- ScAl in Pm-3m, Be diffusing by the vacancy mechanism, on Al's site, paired with a vacancy of Al: optB86b-vdW on r²SCAN geometries (remark: not checked against measurements) binding energy of the solute–vacancy pair (positive values mean binding) -0.04 eV
- Nb4N3 in I4/mmm, Cr migration by the vacancy mechanism, on Nb's site, paired with a vacancy of Nb: PBEsol on r²SCAN geometries (remark: not checked against measurements) binding energy of the solute–vacancy pair (positive values mean binding) 0.08 eV
- Ta2N in P-31m, Bi migration by the vacancy mechanism, on Ta's site, paired with a vacancy of Ta: RPBE on r²SCAN geometries (remark: not checked against measurements; the host rearranges differently round the pair and the lone vacancy) binding energy of the solute–vacancy pair (positive values mean binding) 1.55 eV
- Ni2Al3 in P-3m1, Pt migration by the vacancy mechanism, on Al's site, paired with a vacancy of Al: RPBE on r²SCAN geometries (remark: not checked against measurements; the host rearranges differently round the pair and the lone vacancy; in the lowest pair an atom of Ni has filled the Al vacancy and left its own site empty) binding energy of the solute–vacancy pair (positive values mean binding) 0.42 eV
- RhSi in Pnma, Ta migration by the vacancy mechanism, on Rh's site, paired with a vacancy of Rh, axes b < a < c: DFT-r2SCAN (remark: not checked against measurements; may not be converged with the cell's size) binding energy of the solute–vacancy pair (positive values mean binding) 0.31 eV
- Pd₂Si (palladium silicide) in P-62m, Ir diffusing by the vacancy mechanism, on Pd's site, paired with a vacancy of Pd: RPBE on r²SCAN geometries (remark: not checked against measurements) binding energy of the solute–vacancy pair (positive values mean binding) 0.13 eV
- Ru₂Al₃ in I4/mmm, Ti diffusing by the vacancy mechanism, on Ru's site, paired with a vacancy of Ru: DFT-r2SCAN (remark: not checked against measurements; a structure wasn't relaxed in its final electronic state) binding energy of the solute–vacancy pair (positive values mean binding) 0.01 eV
- NbC (niobium carbide) in Fm-3m, Na diffusing by the vacancy mechanism, on Nb's site, paired with a vacancy of Nb: optB86b-vdW on r²SCAN geometries (remark: not checked against measurements) binding energy of the solute–vacancy pair (positive values mean binding) -0.13 eV
- Ti₂AlC in P6₃/mmc, Rh diffusing by the vacancy mechanism, on Al's site, paired with a vacancy of Al: PBEsol on r²SCAN geometries (remark: not checked against measurements) binding energy of the solute–vacancy pair (positive values mean binding) 0.28 eV
- WSi2 in I4/mmm, Sc migration by the vacancy mechanism, on W's site, paired with a vacancy of W: RPBE on r²SCAN geometries (remark: not checked against measurements; may not be converged with the cell's size) binding energy of the solute–vacancy pair (positive values mean binding) 0.12 eV
- RhAl in Pm-3m, Ir migration by the vacancy mechanism, starting from Ir on Al's site and a vacancy of Al, whose lowest pair has Ir moved to Rh's site: DFT-r2SCAN (remark: not checked against measurements; the host rearranges differently round the pair and the lone vacancy) binding energy of the solute–vacancy pair (positive values mean binding) 0.32 eV
- Ni₃Si (trinickel silicide) in Pm-3m, Ti diffusing by the vacancy mechanism, on Ni's site, paired with a vacancy of Ni: optB86b-vdW on r²SCAN geometries (remark: not checked against measurements) binding energy of the solute–vacancy pair (positive values mean binding) 0.15 eV
- Ti₂N (dititanium nitride) in P4₂/mnm, Cd diffusing by the vacancy mechanism, on Ti's site, paired with a vacancy of Ti: PBEsol on r²SCAN geometries (remark: not checked against measurements; the host rearranges differently round the pair and the lone vacancy) binding energy of the solute–vacancy pair (positive values mean binding) 1.15 eV
- V₂AlC (vanadium aluminum carbide) in P6₃/mmc, Au diffusing by the vacancy mechanism, on Al's site, paired with a vacancy of Al: optB86b-vdW on r²SCAN geometries (remark: not checked against measurements) binding energy of the solute–vacancy pair (positive values mean binding) -0.01 eV
- Mo₂C (dimolybdenum carbide) in Pbcn, Ti diffusing by the vacancy mechanism, on Mo's site, paired with a vacancy of Mo, axes a < c < b: PBEsol on r²SCAN geometries (remark: not checked against measurements) binding energy of the solute–vacancy pair (positive values mean binding) 0.01 eV
- PtAl₂ (platinum dialuminide) in Fm-3m, Re diffusing by the vacancy mechanism, on Al's site, paired with a vacancy of Al: PBEsol on r²SCAN geometries (remark: not checked against measurements; a structure wasn't relaxed in its final electronic state) binding energy of the solute–vacancy pair (positive values mean binding) 0.43 eV
- ZrSi2 in Cmcm, Ru migration by the vacancy mechanism, on Zr's site, paired with a vacancy of Zr, axes c < a < b: RPBE on r²SCAN geometries (remark: not checked against measurements) binding energy of the solute–vacancy pair (positive values mean binding) 0.17 eV
- TiTaN₂ in I4₁/amd, No. 141, N-vacancy-assisted migration of N-site Ag, an ordered alloy: DFT-r2SCAN (remark: not checked against measurements) binding energy of the solute–vacancy pair (positive values mean binding) 0.24 eV
- AuAl₂ (purple plague) in Fm-3m, Na diffusing by the vacancy mechanism, on Al's site, paired with a vacancy of Al: RPBE on r²SCAN geometries (remark: not checked against measurements) binding energy of the solute–vacancy pair (positive values mean binding) 0.28 eV
- ZrC (zirconium carbide) in Fm-3m, Pt diffusing by the vacancy mechanism, on C's site, paired with a vacancy of C: DFT-r2SCAN (remark: not checked against measurements) binding energy of the solute–vacancy pair (positive values mean binding) 0.21 eV
- TiSi (titanium monosilicide) in Pnma, Be diffusing by the vacancy mechanism, on Si's site, paired with a vacancy of Si, axes b < c < a: DFT-r2SCAN (remark: not checked against measurements) binding energy of the solute–vacancy pair (positive values mean binding) -0.06 eV
- TiSi₂ (titanium disilicide) in Cmcm, Al diffusing by the vacancy mechanism, on Si's site, paired with a vacancy of Si, axes a < c < b: RPBE on r²SCAN geometries (remark: not checked against measurements) binding energy of the solute–vacancy pair (positive values mean binding) -0.06 eV
- WC (tungsten carbide) in P-6m2, Bi diffusing by the vacancy mechanism, on W's site, paired with a vacancy of W: optB86b-vdW on r²SCAN geometries (remark: not checked against measurements) binding energy of the solute–vacancy pair (positive values mean binding) 1.46 eV
- TaN (tantalum nitride) in P-62m, Sn diffusing by the vacancy mechanism, on Ta's site, paired with a vacancy of Ta: RPBE on r²SCAN geometries (remark: not checked against measurements; may not be converged with the cell's size) binding energy of the solute–vacancy pair (positive values mean binding) -0.11 eV